rev-vdW-DF2 predicts that the reaction Ru(C2H5)Cp(CO)2* + O* → Ru(cyclo[CCHCHCHCH])(C2H5)(CO)2* + OH* on Ru(10-15) (remark: this method puts whole depositions too far uphill) has a ΔE_rxn (species adsorbed separately) of -1.17 eV.
rev-vdW-DF2//r²SCAN+rVV10 predicts that the reaction MoO2Cl2 → MoO2Cl* + Cl* at a full inhibitor layer of 2,2,6,6-tetramethyl-3,5-heptanedione (enol) (bound by Hthd → C11H19O2* + ½ H2; 1.3 per nm²), less one molecule per cell, on bare (110) face of molybdenum (1.54 nm² cell) (remark: not checked against measurements) has a reaction energy to the adsorbed products, relative to the separated reactants of -5.05 eV.